Simulation summary

At the r2SCAN+rVV10 level, the reaction Si-O + HCl → Si-Cl + H-O of one molecule with one Si-O bond in amorphous SiO2 of ordinary density, built by bond switching (at one 1.61 Å bond picked as typical, with the attacked Si bonded to 4 O, and the leaving O to 2 Si at an angle of 146° to the bond) (remark: barely checked against measurements; the glass is a bond-switching model; probably about 0.2 eV too low, to judge by coupled cluster on molecules; the attacked bond doesn't fully break) shows a transition-state energy (relative to the free gas and the empty glass) of 1.77 eV and an activation barrier (from the molecule's lowest state beside the bond) of 1.10 eV.